Calculated properties

Q: What does r2SCAN give for tetragonal Na₃NiO₂ (space group P4₂/mnm) (spin polarisation off)?
A: The calculated band gap Eg is 0.00 eV.